Calculated properties

GaN:Mg,Zr (4.17 and 4.17 cat%, respectively), layered hexagonal structure with the layers fixed flat, zero stress, one Ga44Mg2Zr2N48 special quasirandom structure (SQS) / PBEsol (remark: not checked against measurements) / ΔE vs. wurtzite (B4) 393.5 meV per formula unit
bare (111) face of copper, reaction HfCp(NMe2)3 → C11H22HfN3* + H* (by C-H scission; HfCp(NMe2)3 = (cyclopentadienyl)tris(dimethylamido)hafnium) at a full inhibitor layer of CF3COOH (bound by CF3COOH → C2O2F3* + ½ H2; 6.1 per nm²), 1.48 nm² surface unit cell / rev-vdW-DF2//r2SCAN+rVV10 (remark: not checked against measurements; a higher saddle may lie on the way; a surface atom is drawn up, over an unknown barrier; an unconfirmed saddle; the adsorbed precursor is ionized, so this holds only at about one per cell; the inhibitors move aside, over an unknown barrier) / ΔE‡ (from the adsorbed state) 2.72 eV
non-crystalline HfO2 with 6.7 surface OH groups per square nanometer, reaction O-H* + SiMe2(tBu)(NMe2) → O-SiMe2(tBu)* + HNMe2 (SiMe2(tBu)(NMe2) = (tert-butyl)(dimethylamino)dimethylsilane), 1.19 nm² slab cell, gas phase at 10 Pa / transition-state theory on rev-vdW-DF2//r2SCAN+rVV10 (remark: this method missed its lab check on sticking probabilities; one patch of a glass that a learned potential made) / Arrhenius parameter Ea for the rate constant from the adsorbed state at 250 °C 1.33 eV / log10(k/s⁻¹) from the adsorbed state at 250 °C -1.7 / log10 of the reverse rate constant in s⁻¹ at 250 °C -3.9 / log10 of the reactive sticking probability at 250 °C -12.7
wurtzite-structure Al0.75Sc0.25N with 8.33% of its cation sites occupied by La, (0001)-oriented film at 0% biaxial strain, single Al32Sc12La4N48 special quasirandom structure / r2SCAN+rVV10 / density ρ 3.809 g cm⁻³ / effective frequency of polar phonons polarized perpendicular to c 551 cm⁻¹ / effective IR-active phonon frequency for E ∥ c 446 cm⁻¹
decomposition of surface-bound BHCl to surface-bound BH and chlorine adatom on Ni(111) / harmonic transition-state theory on RPBE//rev-vdW-DF2 (remark: the saddle has no imaginary mode on a rigid slab) / log10 k_fwd (s⁻¹) at 200 °C 5.7 / log10 k_fwd (s⁻¹) at 300 °C 6.9 / log10 k_fwd (s⁻¹) at 400 °C 7.7 / log10 of the reverse rate constant in s⁻¹ at 300 °C, per site at unit coverages 6.9
amorphous InGaZnO4 of low density (4.75 g/cm³), O atom (bonded to 2 Ga and 1 Zn; 3.95 Å from the defect) at an O vacancy (charge 0; the missing O was bonded to 2 In and 1 Zn; nearest metals In at 2.1 Å, In at 2.2 Å, Zn at 2.5 Å, Zn at 2.8 Å and Zn at 3.6 Å) / HSE06 on r2SCAN geometries (remark: such values missed their lab check; a learned potential made the glass; the sign means little, as η is near 1) / ¹⁷O QCC (C_Q) -4.22 MHz
tetragonal (P42/nmc) Hf0.5Zr0.5O2 with Sr on 3.12% of the cation sites and compensating vacancies on 1.56% of the O sites, clamped to the polar phase's (111) plane at -2% biaxial strain, in its own lowest orientation, one quasi-random Zr16Hf15SrO63 cell / LDA (remark: not checked against measurements; the tetragonal cell is distorted, and is tetragonal only on average) / ε∞ (mean) 5.30
pseudomorphic Cu on Au(100) / rev-vdW-DF2 (remark: the same calculation in r2SCAN+rVV10 missed its lab check on wetting) / film growth energy per atom for ML 1 with unstrained bulk metal as the reference (negative sign = wetting) 0.28 eV / differential formation energy per atom of monolayer 2 (reference: unstrained bulk metal) 0.06 eV / differential formation energy per atom of monolayer 3 (reference: unstrained bulk metal) 0.05 eV / Δγ for the first monolayer, bulk-metal reference 0.52 J m-2 / binding energy per atom of the first monolayer relative to free atoms (positive = bound) 3.32 eV / energy per atom to bury the first monolayer beneath the top substrate layer -0.47 eV
polar orthorhombic (Pca21) ZrO2 with Ce on 6.25% of the cation sites, (001) film at 0% biaxial strain, one quasi-random Zr30Ce2O64 cell, uniform polarization reversal with oxygen crossing the cation planes, through Pbcm / r2SCAN+rVV10 / transition-state cell volume normalized per cation site 33.53 Å^3 / calculated bandgap energy (at the transition state) 2.43 eV
atomic N on the Si-terminated C54-TiSi2(111) surface, axes a < b < c, the most weakly bound atom of an adsorbed layer of 4.4 N atoms/nm² (3 per cell), with the others left on the surface, most stable site / rev-vdW-DF2 (remark: the clean surface is partly reconstructed) / h_N above the clean-surface top atomic plane -0.02 Å / shortest N–Si distance 1.75 Å / shortest N–Ti distance 2.13 Å / minimum separation between this N and the remaining N adatoms 4.78 Å / QTAIM charge of N -2.03 e
Co(0001) with an adatom, reaction Co* + CH3COOH(g) → Co(CH3COO)* + 0.5 H2(g) at the added Co atom (originally bonded to 3 Co), 1.31 nm² cell / r2SCAN+rVV10 (remark: not checked against measurements) / reaction energy for uptake of the ligand -1.84 eV
near-interfacial H_i defect in an a-SiO2/a-InGaZnO4 stack, d = 4.1 Å from interface 2 into a-SiO2, bonding: 1 O (q = +1), 1 Si (q = -1) / r2SCAN (remark: one site in one model; not converged with the cell's size; the same calculation in HSE06 missed its lab check) / spacing of the (q/q−1) and (q+1/q) charge transition levels, U_eff = ε(q/q−1) − ε(q+1/q), at q = 0 -2.22 eV
interstitial C solute at the asymmetric Σ75 CSL boundary (3 -4 0)/(2 -11 10) (misorientation angle 52.2°) in CsCl-structure NiAl, rank 98 among 108 sites, lowest MLIP energy first, solute density 0.81 nm⁻² / PBEsol (remark: not checked against measurements; may depend on the cell's size) / segregation energy with the solute's ground-state site in bulk NiAl taken as zero (negative when bound) -0.02 eV
neutral V atom interacting with a neutral Ge atom in vacuum, ΔE = E_pair − ΣE_atom, lowest electronic state identified / scalar-relativistic ωB97M-V (remark: not checked against measurements) / pair interaction energy at an interatomic distance of 2 Å -0.563 eV / pair interaction energy at an interatomic distance of 2.2 Å -1.370 eV
reaction [Co(H2O)6]³⁺ + C2H7NO ⇌ [Co(C2H7NO)(H2O)4]³⁺ + 2 H2O in aqueous solution, ligand, in any protonation state: ethanolamine / r2SCAN-D4/SMD//B3LYP-D4 with no outer waters (remark: the same calculation in ωB97M-V/SMD missed its lab check; the method's mean absolute error on like measurements is 8.8 log units) / log K for binding at 25 °C 16.4
elementary step CH3CH* → CH2CH* + H* at the Al/Co-terminated (110) surface of CoAl / harmonic transition-state theory on optB88-vdW//rev-vdW-DF2 (remark: the same calculation in rev-vdW-DF2 missed its lab check on barriers) / log10 k_fwd (s⁻¹) at 200 °C 8.5 / log10 k_fwd (s⁻¹) at 300 °C 9.1 / log10 k_fwd (s⁻¹) at 400 °C 9.5 / log10 of the reverse rate constant in s⁻¹ at 300 °C, per site at unit coverages 5.4
homogeneous gas reaction InF3 + SiCl3 → InF2 + SiCl3F (abstraction route) / r2SCAN-D4//ωB97X-D3(BJ) / ΔH of reaction at 298 K -214.5 kJ mol⁻¹
amorphous organosilicate dielectric (SiCOH) containing one -CH3 group per silicon atom (simulated as Si22C22O33H66), one H2O molecule, at the top of the barrier in one periodic cell's bottleneck, closest contact 2.10 Å between H of the gas and O of the glass, opening centred 1.41 Å from the nearest atom of the undisturbed structure / r2SCAN+rVV10 (remark: the glass is a bond-switching model) / guest harm. vib. freq. (highest, glass fixed) 3830 cm⁻¹ / harmonic wavenumber ν̃ of the 2nd highest guest mode in a rigid glass matrix 3690 cm⁻¹ / 3rd largest harmonic wavenumber of the guest species with the host immobilized 1620 cm⁻¹ / 4th highest guest harmonic frequency in the frozen-host approximation 480 cm⁻¹ / 5th highest guest harmonic frequency in the frozen-host approximation 390 cm⁻¹ / 6th highest guest harmonic frequency in the frozen-host approximation 330 cm⁻¹
β-Ga2O3 (C2/m), C on O's site next to F on O's site, in its lowest form at each charge / HSE06 (remark: not checked against measurements) / minimum principal component of the elastic dipole tensor, charge state +1, Fermi level at the valence band maximum (positive for expansion) -2.8 eV / second-largest principal value of the elastic dipole tensor Pij at q = +1 with the Fermi level at the valence band edge (positive sign for expansion) 12.0 eV / largest principal value of the elastic dipole tensor in charge state +1 with the Fermi level at the VBM (positive for lattice expansion) 14.0 eV
gas-phase dissociation SiMeBr2 → SiBr2 + CH3 / ωB97M-V//ωB97X-D3(BJ) (remark: not checked against measurements) / bond dissociation energy at 0 K 1.94 eV
Al (Fm-3m), free-standing 2.99 nm thick (111) film, 13 atomic layers, 300 K, current along [10-1] / RPBE on rescaled r2SCAN geometries (remark: not checked against measurements) / conductance per unit width in the ballistic limit (Fermi energy shifted by -0.2 eV) 47.5 G₀/nm / conductance per unit width in the ballistic limit (Fermi energy shifted by -0.1 eV) 45.0 G₀/nm / conductance per unit width in the ballistic limit (Fermi energy shifted by +0.1 eV) 46.3 G₀/nm / conductance per unit width in the ballistic limit (Fermi energy shifted by +0.2 eV) 48.3 G₀/nm
an adlayer of CHC on Ru(10-15), 1.35 nm² cell / r2SCAN+rVV10//rev-vdW-DF2 / integral formation energy per adsorbate at 0.7 nm⁻², CH4(g)/H2(g) references 1.45 eV / integral formation energy per adsorbate at 3.0 nm⁻², CH4(g)/H2(g) references 1.68 eV / integral formation energy per adsorbate at 4.4 nm⁻², CH4(g)/H2(g) references 1.82 eV / integral formation energy per adsorbate at 5.9 nm⁻², CH4(g)/H2(g) references 1.95 eV / integral formation energy per adsorbate at 7.4 nm⁻², CH4(g)/H2(g) references 2.09 eV / integral formation energy per adsorbate at 8.1 nm⁻², CH4(g)/H2(g) references 2.26 eV
AbA-BcB-AbA-stacked 3-layer MoSe2, atomic planes listed from the bottom, A/B/C for anions and a/b/c for cations / LDA (remark: not checked against measurements) / lattice const. (fixed to the 1L value) 3.244 Å / potential step ΔV (upper minus lower vacuum) 0.0 mV / out-of-plane 2D polarisation (positive upwards) 0.000 pC/m
amorphous In-Ga oxide (In:Ga = 1:2), In atom (bonded to 6 O; 3.87 Å from the defect) at interstitial H (charge -1; as H on metal; nearest metals In at 1.8 Å, Ga at 1.9 Å, Ga at 3.2 Å, In at 3.3 Å and Ga at 3.7 Å) / HSE06 on r2SCAN geometries (remark: such values missed their lab check, which had only other elements; a learned potential made the glass; usually not the lowest form at this charge) / C_Q(¹¹⁵In) 173 MHz
Hf0.5Zr0.5O2 (polar orthorhombic, No. 29) doped with Y on 6.25% of cation sites and F on 3.12% of anion sites, zero external stress, one Hf15Zr15Y2O62F2 SQS supercell, one domain, index 1 for the long axis and 3 for the polar axis, pointing along P relative to fluorite / HSE06 (remark: not checked against measurements) / stiffness tensor element c11 352 GPa / stiffness tensor element c22 399 GPa / stiffness tensor element c33 394 GPa / stiffness tensor element c23 130 GPa / stiffness tensor element c13 101 GPa / stiffness tensor element c12 136 GPa
Ru2Si (Pnma), r2SCAN structure, axes b < a < c / r2SCAN + spin-orbit coupling + Boltzmann transport with a constant mean free path (remark: the same calculation in r2SCAN missed its lab check) / apparent carrier conc. n_Hall at 295 K (from magnitude of avg. RH) 6.27 ×10²² cm⁻³ / μH/λ at 295 K (mean free path λ in nm) 0.757 cm² V⁻¹ s⁻¹
metathesis reaction IrCl3 + Si2H6 → IrHCl2 + SiH3SiH2Cl in the gas phase / ωB97X-D3(BJ) / reaction entropy change ΔS at 298 K and a pressure of 1 bar 14.6 J/(mol K) / zero-point energy correction to the reaction enthalpy 0.3 kJ mol⁻¹
step TaBr2* + H* → TaBr* + HBr* on TaSi2(10-12) with Si termination / harmonic transition-state theory on rev-vdW-DF2 (remark: this method missed its lab check on barriers) / log10(kf/s⁻¹) at 200 °C, per site at unit coverages -3.1 / log10(kf/s⁻¹) at 300 °C, per site at unit coverages -0.2 / log10(kf/s⁻¹) at 400 °C, per site at unit coverages 1.8 / log10 of the reverse rate constant in s⁻¹ at 300 °C, per site at unit coverages 11.4
gas-phase bond fission of VO(OH)3 yielding V(OH)3 + O / r2SCAN-D4//ωB97X-D3(BJ) (remark: not checked against measurements) / bond dissociation energy at 0 K 6.73 eV
N segregant at the Ta-terminated Cu(111)/WC-type TaN(0001) coincidence interface, 1 solute per 0.66 nm², 4:3 surface unit cell match, twist angle 30°, TaN strain -0.6% and -0.6% / r2SCAN (remark: this method missed its lab check; an idealized interface, with no sites tried inside the TaN; the host has moments that may be an artifact; the conductor would break within itself first) / Rice-Wang change in work of separation per solute atom, solute on the TaN fracture surface (negative if embrittling) -2.02 eV / segregation-induced change in W_sep per unit area (solute staying on the TaN fracture surface) -0.49 J m-2
CHNH2 adsorbed on the Mo(111) surface / r2SCAN+rVV10//rev-vdW-DF2 (remark: the same calculation in rev-vdW-DF2 missed its lab check) / E_f [CH4(g)/NH3(g)/H2(g) reference] 0.71 eV
holes self-trapped as a peroxide in the +2 charge state in amorphous indium gallium oxide (In:Ga atomic ratio 1:1), within a few Å of a VBM O site, initial bond lengths: O–Ga 1.85 Å, O–In 2.02 and 2.22 Å / r2SCAN (remark: a learned potential made the glass; not checked against measurements, and a related check on crystals missed; a single hole may be bound too weakly; one site in one model; the holes would rather be in the valence band) / effective correlation energy U -0.65 eV